DFT results

| formula | space group | method | formation energy per atom [eV/atom] |
|---|---|---|---|
| Ta3Mo5 | Fmmm | DFT-PBEsol | -0.11 |